{"formula": "SiH3Cl adsorbed on Si-terminated MnP-type RhSi(011) (axes b < a < c) precovered with 12.6 Si per nm²", "case": "surface cell area 1.58 nm²", "xc": "RPBE//rev-vdW-DF2", "remark": "the same calculation in rev-vdW-DF2 missed its lab check on clean surfaces; an adsorbed state may be short-lived; the search may have missed a lower arrangement of the layer; the clean surface was searched harder than the layer; it binds differently on the clean surface", "adsorption energy penalty vs. the clean surface (positive = weaker binding) [eV]": 0.10}
{"formula": "bare (110) facet of In0.5Ga0.5As", "case": "etch step *GaBr2 + Br2(g) → *GaBr2-Br + Br (on 1 As), where Br is shared with In (Br2 splitting its Br-Br bond; once the site has reacted with 2 Br2), 1.46 nm² surface cell", "xc": "rev-vdW-DF2//r²SCAN+rVV10", "remark": "not checked against measurements; a barrierless path may exist; a higher saddle may lie on the way; a lower path may exist; the alloy is an ordered stand-in; the reference surface relaxed to a lower form; the saddle covers only a later part of the step; the saddle covers only part of the step", "barrier height for the reverse reaction [eV]": 0.17}
{"formula": "the reactant complex of the gas-phase ligand exchange Si(OCH3)4 + AlCl3 → SiCl(OCH3)3 + Al(CH3O)Cl2", "case": "singlet", "xc": "ωB97X-D3(BJ)", "entropy with respect to the infinitely separated reactants (298 K, 1 bar) [J/(mol K)]": -164.2, "Hirshfeld charge of the first reactant fragment [e]": 0.30}
{"formula": "interstitial H in non-crystalline Ga-Zn oxide of metal ratio Ga:Zn = 1:5", "xc": "HSE06 + transition-state theory with r²SCAN prefactors", "remark": "a learned potential made the glass; the activation energy is too high, to judge by measurements", "inter-sample standard deviation of the diffusivity activation energy, charge state +1, between 100 and 400 °C [eV]": 0.22}
{"formula": "free-standing h-BN monolayer with one N vacancy and one Cl atom on its surface", "case": "TS for traversing the defect, its two faces distinct once relaxed, one named upper by convention", "xc": "r²SCAN+rVV10", "M_tot (spin) [μB]": 2}
{"formula": "niobium diboride", "sg": "P6/mmm", "case": "added Ir atom, having replaced one B by kick-out, that B pushed off its site", "xc": "r2SCAN meta-GGA", "Ir site moment, m(Ir) [μB]": 0, "V_rel [Å³]": 25.1, "closest Ir-B contact [Å]": 2.00}
{"formula": "3C-carborundum", "case": "carbon vacancy, total magnetic moment 0 μB for q = +2 and 1 μB for q = +1", "xc": "HISS", "remark": "this method missed its lab check", "E(+2/+1) - E_VBM [eV]": 2.12, "E_CBM - E(+2/+1) [eV]": 0.64}
{"formula": "SiO2 on the polar faces of 4H-SiC", "case": "added P atom (bonded to 3 C at 1.89 to 1.91 Å; 0.6 Å into the 4H-SiC from the interface at the Si face (0001) of 4H-SiC) at a Si dangling bond (backed by three C) with P in place of the Si (charge 0; 0.6 Å into the 4H-SiC from the interface at the Si face (0001) of 4H-SiC) in a stack", "xc": "PBEsol ΔSCF on HSE06 geometries", "remark": "atoms' shifts narrowly missed their lab check; one small model of the interface", "P 2p3/2 BE (vs. 4H-SiC VBM, calibrated to one measured line) [eV]": 129.08}
{"formula": "product-complex minimum on the gas-phase potential energy surface for the protolysis PtF6 + PH3 → Pt(PH2)F5 + HF", "case": "triplet state", "xc": "ωB97X-D3(BJ)", "interatomic distance R(Pt-F) for the bond cleaved during the reaction [Å]": 3.40, "MBO(Pt–F) for the bond broken during the reaction": 0.03, "interatomic distance R(H-P) for the bond cleaved during the reaction [Å]": 2.75, "MBO(H–P) for the bond broken during the reaction": 0.00, "distance between the Pt and P atoms that become bonded in the reaction [Å]": 2.31, "Mayer bond order (MBO) of the Pt–P bond created during the reaction": 0.83}
{"formula": "reaction HI* → H* + I* on Ru(0001) precovered with 1.3 hfac per nm²", "case": "1.59 nm² cell, hfac: hexafluoroacetylacetonate", "xc": "optB88-vdW//rev-vdW-DF2", "remark": "the same calculation in rev-vdW-DF2 missed its lab check on clean surfaces' barriers; any barrier to entering the layer is left out; the saddle is mainly another motion than the bond's breaking", "transition-state level on the energy profile, with the gas-phase reactant as zero [eV]": -0.92}
{"formula": "Mg3CdTe4", "sg": "P-43m", "case": "Sn on Te's site, an ordered alloy", "xc": "r²SCAN+rVV10", "remark": "the spin is unsure", "m_loc(Sn), q = -1, PAW-sphere projection [μB]": 0.29}
{"formula": "2H-CdSe (P6₃mc) with Al substituting for 2.78% of the Cd, 4.9×10²⁰ cm⁻³", "case": "non-SOC calculation, ordered array of charge-neutral dopants, undoped r2SCAN+rVV10 cell parameters", "xc": "TASK on r²SCAN geometries", "remark": "the same calculation in HSE06 missed its lab check", "computed shift in bandgap energy from the undoped to the doped crystal (host-like band edges) [eV]": -0.040}
{"formula": "tantalum disilicide", "sg": "P6222", "case": "gallium diffusion by exchange with a vacancy, replacing silicon, with a silicon-site vacancy as its partner", "xc": "optB86b-vdW on r²SCAN geometries", "remark": "not checked against measurements; activation energies built on it missed their lab check", "activation energy for migration within the (001) plane [eV]": 0.73, "upper bound on the migration barrier for three-dimensional diffusion [eV]": 0.83, "highest transition-state energy among the impurity hops, referenced to the ground-state impurity–vacancy complex [eV]": 0.49}
{"formula": "rutile titanium(IV) oxide", "case": "molybdenum dopant on a titanium site, total magnetic moment 0 μB for q = +2 and 1 μB for q = +1", "xc": "DD-r²SCAN", "remark": "depends on the cell's size; such values missed their lab check", "energy released on relaxing charge state +2 from the equilibrium geometry of charge state +1 to its own [eV]": 1.05, "HR factor, q = +2, starting at the q = +1 geometry": 26, "energy of the effective phonon mode at charge +2, 1D configuration coordinate for the +2/+1 transition [meV]": 35, "energy released on relaxing charge state +1 from the equilibrium geometry of charge state +2 to its own [eV]": 1.04, "HR factor, q = +1, starting at the q = +2 geometry": 30, "energy of the effective phonon mode at charge +1, 1D configuration coordinate for the +2/+1 transition [meV]": 29}
{"formula": "polar orthorhombic (Pca21) Hf0.25Zr0.75O2 with La on 12.5% of the cation sites and compensating vacancies on 3.12% of the O sites", "case": "stress-free, one quasi-random Zr21Hf7La4O62 cell, single domain, axis 1 the long one and 3 along the polarization as counted from fluorite", "xc": "r²SCAN+rVV10", "remark": "not checked against measurements; the polar phase is strongly distorted", "C11 [GPa]": 303, "C22 [GPa]": 376, "C33 [GPa]": 365, "C23 [GPa]": 136, "C13 [GPa]": 104, "C12 [GPa]": 124}
{"formula": "GaN with dual cation substitution by Mg (16.7%) and Ta (8.33%) in the layered-hexagonal (h-BN-type) phase, layers held planar", "case": "fully relaxed Ga36Mg8Ta4N48 supercell, one special quasi-random structure", "xc": "HSE06 on r²SCAN+rVV10 geometries", "remark": "not checked against measurements", "energy above the wurtzite phase [meV per formula unit]": 326.0}